Simulation summary

According to MN15-L, Nb substituting for Hf (site 2 of 2) in Hf3ZrO8 in I-42m (1 in 12) has a cell spin magnetic moment of 1 μ_B and a maximum local spin moment of 0.803 μ_B.

According to r2SCAN+rVV10, an Al dopant on a Fe site in beta-ferrous sulphate (1 in every 8 substituted) has a cell spin magnetic moment of 27 μ_B and a maximum local spin moment of 3.468 μ_B.

At the GGA-PBEsol level, H substituting for O (site 2 of 5) in Lu2SiO5 in P21/c (1 in 20) shows a cell spin magnetic moment of 1 μ_B and a maximum local spin moment of 0.078 μ_B.

According to PBE0, a Sc dopant on a Ge site in scheelite-type zirconium orthogermanate (1 in every 8 substituted) has a cell spin magnetic moment of 1 μ_B.

According to MN15-L, a N dopant on an O site (site 5 of 6) in Cd3InGaO6 in R3m (16.7% N doping) has a cell spin magnetic moment of 1 μ_B.

According to GGA-PBEsol, a neutral I vacancy (1-fold site) in H2Pb3O3I2 in P-1 (40-atom cell) (remark: doubtful: the moment doesn't fit the electron count, so bands are partly filled on this k-mesh) has a cell spin magnetic moment of 0.872 μ_B and a maximum local spin moment of 0.082 μ_B.

At the LDA level, a neutral Cl vacancy (2-fold site) in a sheet of LiZnCl3 (calculated in a cell of 40 atoms) shows a cell spin magnetic moment of 1 μ_B and a maximum local spin moment of 0.153 μ_B.

According to LDA, Br substituting for S (site 7 of 8) in MgZn3S4 in P3m1 (1 in 24) (remark: doubtful) has a cell spin magnetic moment of 0.004 μ_B and a maximum local spin moment of 0.000 μ_B.

According to TPSS, a C dopant on an O site (next to 3 Al) in CaTi2O4-type magnesium aluminum oxide (1 in every 24 substituted) has a cell spin magnetic moment of 2 μ_B and a maximum local spin moment of 0.758 μ_B.

At the LDA level, a Ge dopant on a W site in tungstic oxide (WO3) in P-42_1m (1 in every 8 substituted) (remark: doubtful: the moment doesn't fit the electron count, so bands are partly filled on this k-mesh) shows a cell spin magnetic moment of 1.848 μ_B and a maximum local spin moment of 0.816 μ_B.

At the PBEsol+U level, a Ca dopant on a Mo site in wolframite-type nickel(II) molybdate (12.5% Ca doping) (remark: not the ground state) shows a cell spin magnetic moment of 12 μ_B and a maximum local spin moment of 1.780 μ_B.

At the mTASK level, neutral Mn on the Tl site in Tl2CdMnF6 in Fm-3m (calculated in a cell of 30 atoms) shows a cell spin magnetic moment of 18.99 μ_B and a maximum local spin moment of 4.734 μ_B.

According to SCAN+rVV10, Zn substituting for Ag (site 2 of 2) in Ag2SbAlTe4 in I-4 (1 in 10) (remark: doubtful: the moment doesn't fit the electron count, so bands are partly filled on this k-mesh) has a cell spin magnetic moment of 0.750 μ_B and a maximum local spin moment of 0.037 μ_B.

At the r2SCAN-L level, a Li dopant on a Ni site in cubic rubidium nickel trifluoride (1 in every 6 substituted) (remark: doubtful: the moment doesn't fit the electron count, so bands are partly filled on this k-mesh) shows a cell spin magnetic moment of 2.842 μ_B and a maximum local spin moment of 1.933 μ_B.

According to r2SCAN+D4, an Al dopant on a Si site (site 2 of 3) in silicon dioxide (SiO2) in C2/m (1 in every 12 substituted) has a cell spin magnetic moment of 1 μ_B and a maximum local spin moment of 0.182 μ_B.

At the GGA-PBEsol level, a neutral H interstitial in PbP2O6 in P21/c (72-atom cell) shows a cell spin magnetic moment of 1 μ_B and a maximum local spin moment of 0.185 μ_B.

According to MS2, Cr substituting for Mg in Mg3N2 in Ia-3 (1 in 24) has a cell spin magnetic moment of 4 μ_B and a maximum local spin moment of 3.315 μ_B.

According to GGA-PBEsol, a Si dopant on a P site (site 4 of 4) in In3Al3P4As2 in P3m1 (1 in every 12 substituted) (remark: doubtful) has a cell spin magnetic moment of 0.118 μ_B and a maximum local spin moment of 0.016 μ_B.

At the MS-PBEl level, neutral Mo on the Se site (3-fold site) in Chevrel phase CeMo6Se8 (calculated in a cell of 30 atoms) (remark: doubtful: the moment doesn't fit the electron count, so bands are partly filled on this k-mesh) shows a cell spin magnetic moment of 2.124 μ_B and a maximum local spin moment of 0.885 μ_B.

According to optPBE-vdW, a N dopant on an O site in Ba2TiPbO6 in Fm-3m (1 in every 18 substituted) has a cell spin magnetic moment of 1.003 μ_B and a maximum local spin moment of 0.541 μ_B.

According to N12, a P dopant on a Se site (4-fold site) in PbCd3Se2Te2 in Cm (1 in every 8 substituted) (remark: doubtful) has a cell spin magnetic moment of 0.333 μ_B and a maximum local spin moment of 0.039 μ_B.

At the GGA-PBEsol level, a neutral Rb vacancy (5-fold site) in RbSO2H in C2/m (calculated in a cell of 40 atoms) (remark: doubtful: the cell isn't fully relaxed) shows a cell spin magnetic moment of 0.837 μ_B and a maximum local spin moment of 0.371 μ_B.

At the LDA level, Cl substituting for F in RaMoF6 in R-3m (1 in 18) shows a cell spin magnetic moment of 6.001 μ_B and a maximum local spin moment of 1.691 μ_B.

According to LDA, Te substituting for I (site 2 of 5) in CdI2 in P-3m1 (1 in 30) has a cell spin magnetic moment of 1.004 μ_B and a maximum local spin moment of 0.277 μ_B.

At the r²SCAN level, an Al dopant on a Hg site in CuHgF5 in C2/m (1 in every 4 substituted) shows a cell spin magnetic moment of 1 μ_B and a maximum local spin moment of 1.141 μ_B.

At the TASK level, a neutral Cd vacancy in hexagonal lithium cadmium borate (calculated in a cell of 36 atoms) shows a cell spin magnetic moment of 1.957 μ_B and a maximum local spin moment of 0.492 μ_B.

At the WC level, a neutral Si vacancy (site 1 of 2) in LuSi2NbO8 in I-4 (calculated in a cell of 60 atoms) shows a cell spin magnetic moment of 4 μ_B and a maximum local spin moment of 0.695 μ_B.

According to LDA, a neutral Ga vacancy in InGa2Al5N8 in P-4m2 (calculated in a cell of 32 atoms) has a cell spin magnetic moment of 3 μ_B and a maximum local spin moment of 0.237 μ_B.

At the r²SCAN level, a Ba dopant on a Rb site in CsRbBr2F2 in I4mm (1 in every 5 substituted) shows a cell spin magnetic moment of 1 μ_B and a maximum local spin moment of 0.444 μ_B.

According to LDA+U, a Sb dopant on a Mg site in orthorhombic magnesium silicon nitride in Pna2_1 (1 in every 8 substituted) has a cell spin magnetic moment of 0.965 μ_B and a maximum local spin moment of 0.257 μ_B.

At the WC level, Rh substituting for Al in Ca4Al6O13 in I-43m (1 in 12) shows a cell spin magnetic moment of 2 μ_B and a maximum local spin moment of 1.283 μ_B.

At the PBEsol+SOC level, a Ni dopant on an Ag site in chalcopyrite silver aluminum diselenide (1 in every 8 substituted) shows a cell spin magnetic moment of 0.995 μ_B, a maximum local spin moment of 0.774 μ_B and a largest orbital moment magnitude on any atom of 0.183 μ_B.